DFT results

## Sc2(CN2)3 in #12
r2SCAN+D4 results
total (electronic + ionic) dielectric constant: 10.9

## MgCo4BeSi2 in #123
r2SCAN results
enthalpy of formation: -0.33 eV/atom